Calculated properties

With WC, we obtain for In4SeS (Amm2) (+1.5% biaxial strain in the (001) plane) a D(E) averaged from about 0.2 eV below to about 0.2 eV above EF of 0.256 states/eV per atom.
Calculations on Ta5Mn3 (P4/mmm, no. 123) (+0.75% strain applied along the [001] axis) with GGA-PBEsol yield a D(E) averaged from about 0.2 eV below to about 0.2 eV above EF of 0.370 states/eV per atom, an energy relative to the unstrained structure of 0.728 meV per atom and a uniaxial tensile stress (negative in compression) of 2.146 GPa.
With TPSS, we obtain for HfTiV2N4 (Pmm2, no. 25) (+1.6% strain applied along the [001] axis) a D(E) averaged from about 0.2 eV below to about 0.2 eV above EF of 0.603 states/eV per atom.
Calculations on AgZnBi (C2/m, no. 12) (ε_biax = +2.4% in the (010) plane) with LDA yield a D(E) averaged from about 0.2 eV below to about 0.2 eV above EF of 0.269 states/eV per atom.
With GGA-PBEsol, we obtain for LaTi2B2 (I4/mmm, no. 139) a D(E) averaged from about 0.2 eV below to about 0.2 eV above EF of 0.801 states/eV per atom.
Calculations on RhGa2Al6 (P-62m) with r2SCAN+SOC yield a D(E) averaged from about 0.2 eV below to about 0.2 eV above EF of 0.252 states/eV per atom.
With BEEF-vdW, we obtain for TiWNiAl5 (P2) (+3% uniaxial strain along [010]) a D(E) averaged from about 0.2 eV below to about 0.2 eV above EF of 0.654 states/eV per atom, an energy relative to the unstrained structure of 10.49 meV per atom and a uniaxial tensile stress (negative in compression) of 7.265 GPa.
With OFR2, we obtain for Mn3AlB4 (Pmmm, no. 47) a D(E) averaged from about 0.2 eV below to about 0.2 eV above EF of 0.351 states/eV per atom, a spin polarization P close to the Fermi level of 16.68 % and a largest local spin magnetic moment μ_spin of 1.788 Bohr magnetons.
With optPBE-vdW, we obtain for In2SnO (P63/mmc, no. 194) a D(E) averaged from about 0.2 eV below to about 0.2 eV above EF of 0.370 states/eV per atom.
Calculations on WMn2B4 (Immm) with MS-PBEl yield a D(E) averaged from about 0.2 eV below to about 0.2 eV above EF of 0.283 states/eV per atom, a spin polarization P close to the Fermi level of -31.77 % and a largest local spin magnetic moment μ_spin of 1.945 Bohr magnetons.
Calculations on Ti3Pd2PtGe2Si (Amm2, no. 38) (+3% strain applied along the [001] axis) with GGA-PBEsol yield a D(E) averaged from about 0.2 eV below to about 0.2 eV above EF of 0.509 states/eV per atom, an energy relative to the unstrained structure of 7.354 meV per atom and a uniaxial tensile stress (negative in compression) of 5.165 GPa.
With optB88-vdW, we obtain for TaZn7 (Fm-3m, no. 225) a D(E) averaged from about 0.2 eV below to about 0.2 eV above EF of 0.298 states/eV per atom.
With r²SCAN, we obtain for Sn4HgSeTe4 (I4mm, no. 107) (strained +3% in shear between [110] and [001]) a D(E) averaged from about 0.2 eV below to about 0.2 eV above EF of 0.256 states/eV per atom, an energy relative to the unstrained structure of -2.866 meV per atom and a shear stress of 0.019 GPa.
With GGA-PBEsol, we obtain for TaWGe2Si2 (C2/m) (at 2.5 GPa) a D(E) averaged from about 0.2 eV below to about 0.2 eV above EF of 0.235 states/eV per atom.
Calculations on NiAgSn2 (P21/m, no. 11) with LDA yield a D(E) averaged from about 0.2 eV below to about 0.2 eV above EF of 0.377 states/eV per atom.
Calculations on InGaSb2 (P4/mmm, no. 123) (+2% strain applied along the [110] axis) with LDA (VWN) yield a D(E) averaged from about 0.2 eV below to about 0.2 eV above EF of 0.602 states/eV per atom and a ⟨vF⟩ of 8.500 10⁵ m/s.